Calculated properties

| crystal | case | method | remark | quadrupole coupling C_Q of ²H [MHz] | field-gradient asymmetry η |
|---|---|---|---|---|---|
| amorphous InGaZnO4 cooled from the melt at 3 K/ps | H atom (of a hydroxyl; nearest O at 1.004 and 1.68 Å; its O has Zn at 2.01 Å (which has 4 O), Zn at 2.03 Å (4 O), In at 2.19 Å (6 O)) at interstitial H (charge +1; as a hydroxyl; nearest metals Zn at 2.4 Å, Zn at 2.4 Å, In at 2.6 Å, Zn at 2.7 Å and In at 2.9 Å) | LAK on r2SCAN geometries | such values missed their lab check, which had only other elements; a learned potential made the glass | 0.182 | 0.02 |